First-principles data

free pair of neutral boron and potassium atoms, most stable electronic state found, E = 0 for the dissociated atoms | scalar-relativistic r2SCAN (remark: not checked against measurements) | interatomic potential energy U(r) at r = 0.7 Å: 115.5 eV | interatomic potential energy U(r) at r = 0.8 Å: 72.48 eV | interatomic potential energy U(r) at r = 0.9 Å: 45.14 eV | interatomic potential energy U(r) at r = 1 Å: 28.40 eV | interatomic potential energy U(r) at r = 1.1 Å: 18.27 eV | interatomic potential energy U(r) at r = 1.2 Å: 12.11 eV
an isolated pair of neutral S and Cl atoms, lowest electronic state found, relative to the separate atoms | scalar-relativistic MP2 (remark: not checked against measurements) | interatomic potential energy U(r) at r = 1 Å: 74.59 eV | interatomic potential energy U(r) at r = 1.1 Å: 45.59 eV | interatomic potential energy U(r) at r = 1.2 Å: 26.73 eV | interatomic potential energy U(r) at r = 1.3 Å: 14.74 eV | interatomic potential energy U(r) at r = 1.4 Å: 7.253 eV | interatomic potential energy U(r) at r = 1.5 Å: 2.652 eV
an isolated pair of neutral Al and Rb atoms, lowest electronic state found, relative to the separate atoms | scalar-relativistic r2SCAN (remark: not checked against measurements) | interatomic potential energy U(r) at r = 0.5 Å: 1007.3 eV | interatomic potential energy U(r) at r = 0.6 Å: 575.1 eV | interatomic potential energy U(r) at r = 0.7 Å: 342.8 eV | interatomic potential energy U(r) at r = 0.8 Å: 219.6 eV | interatomic potential energy U(r) at r = 0.9 Å: 149.2 eV | interatomic potential energy U(r) at r = 1 Å: 104.5 eV
free pair of neutral hafnium and osmium atoms, most stable electronic state found, E = 0 for the dissociated atoms | scalar-relativistic ωB97M-V (remark: not checked against measurements; lacks spin-orbit coupling, which matters here) | interatomic potential energy U(r) at r = 1.1 Å: 157.0 eV | interatomic potential energy U(r) at r = 1.2 Å: 93.04 eV | interatomic potential energy U(r) at r = 1.3 Å: 54.09 eV | interatomic potential energy U(r) at r = 1.4 Å: 30.18 eV | interatomic potential energy U(r) at r = 1.5 Å: 15.58 eV | interatomic potential energy U(r) at r = 1.6 Å: 6.817 eV
free pair of neutral cobalt and mercury atoms, most stable electronic state found, E = 0 for the dissociated atoms | scalar-relativistic CCSD(T) (remark: not checked against measurements; less sure, as one determinant describes the pair poorly) | interatomic potential energy U(r) at r = 0.9 Å: 278.2 eV | interatomic potential energy U(r) at r = 1 Å: 176.7 eV | interatomic potential energy U(r) at r = 1.1 Å: 114.7 eV | interatomic potential energy U(r) at r = 1.5 Å: 22.13 eV
free pair of neutral osmium and bismuth atoms, most stable electronic state found, E = 0 for the dissociated atoms | scalar-relativistic CCSD(T) (remark: not checked against measurements; lacks spin-orbit coupling, which matters here) | interatomic potential energy U(r) at r = 2.2 Å: -1.209 eV | interatomic potential energy U(r) at r = 2.4 Å: -1.931 eV
free pair of neutral arsenic and yttrium atoms, most stable electronic state found, E = 0 for the dissociated atoms | scalar-relativistic Hartree-Fock (remark: not checked against measurements) | interatomic potential energy U(r) at r = 0.3 Å: 8231.3 eV | interatomic potential energy U(r) at r = 0.35 Å: 5572.1 eV | interatomic potential energy U(r) at r = 0.4 Å: 3859.1 eV | interatomic potential energy U(r) at r = 0.45 Å: 2761.4 eV | interatomic potential energy U(r) at r = 0.5 Å: 2047.9 eV | interatomic potential energy U(r) at r = 0.6 Å: 1116.5 eV
free pair of neutral vanadium and strontium atoms, most stable electronic state found, E = 0 for the dissociated atoms | scalar-relativistic ωB97M-V (remark: not checked against measurements) | interatomic potential energy U(r) at r = 2 Å: 2.239 eV | interatomic potential energy U(r) at r = 2.2 Å: 1.116 eV | interatomic potential energy U(r) at r = 2.4 Å: 0.601 eV | interatomic potential energy U(r) at r = 2.6 Å: 0.412 eV